{"formula": "hexagonal Zn₅Ce", "sg": "#191", "xc": "r²SCAN+rVV10", "share of the equilibrium shape on {0001} [%]": 5.7}
{"formula": "hexagonal Y₄SeS₃", "sg": "#194", "xc": "r2SCAN", "share of the equilibrium shape on {0001} [%]": 4.9}
{"formula": "hexagonal CdZrMg₁₄", "sg": "#187", "xc": "r2SCAN", "share of the equilibrium shape on {0001} [%]": 22.5}
{"formula": "hexagonal InCu₅", "sg": "#189", "xc": "r2SCAN", "share of the equilibrium shape on {0001} [%]": 9.1}
{"formula": "NbS", "sg": "P-6m2", "xc": "r2SCAN", "remark": "with most of the surface rearranged", "share of the equilibrium shape on {0001} [%]": 13.5}
{"formula": "hexagonal Hg₅La", "sg": "#189", "xc": "r2SCAN", "share of the equilibrium shape on {0001} [%]": 14.1}
{"formula": "trigonal Sc₂CH₂", "sg": "#164", "xc": "r2SCAN", "share of the equilibrium shape on {0001} [%]": 43.2}
{"formula": "trigonal Ba₃ZnNb₂O₉ (barium zinc niobate)", "sg": "#164", "xc": "r2SCAN", "share of the equilibrium shape on {0001} [%]": 2.7}
{"formula": "trigonal Cr₆CN₂", "sg": "#162", "xc": "r2SCAN", "share of the equilibrium shape on {0001} [%]": 4}
{"formula": "trigonal Th₂CH₂", "sg": "#164", "xc": "r2SCAN", "share of the equilibrium shape on {0001} [%]": 33.1}
{"formula": "hexagonal Au₅Mg", "sg": "#189", "xc": "r2SCAN", "share of the equilibrium shape on {0001} [%]": 18.1}
{"formula": "hexagonal Hf₃Se₄", "sg": "#176", "xc": "r²SCAN+rVV10", "share of the equilibrium shape on {0001} [%]": 0.0}
{"formula": "Nb3GaC2", "sg": "P63/mmc", "xc": "r2SCAN", "share of the equilibrium shape on {0001} [%]": 15.7}
{"formula": "hexagonal Au₁₅Pt", "sg": "#187", "xc": "r2SCAN", "share of the equilibrium shape on {0001} [%]": 23.2}
{"formula": "trigonal ZrY₂N₃", "sg": "#164", "xc": "r2SCAN", "share of the equilibrium shape on {0001} [%]": 0.0}
{"formula": "trigonal ZrLa₂N₃", "sg": "#164", "xc": "r2SCAN", "share of the equilibrium shape on {0001} [%]": 0.0}